NaSbTeO6 (space group Imma)
functional: r2SCAN meta-GGA
ρ: 4.66 g/cm^3
energy relative to competing phases: 32 meV/atom
crystal binding energy relative to isolated atoms: 3.98 eV per atom

Li2MgZnGa2 (space group I41/amd)
functional: r2SCAN meta-GGA
ΔHf: -0.22 eV per atom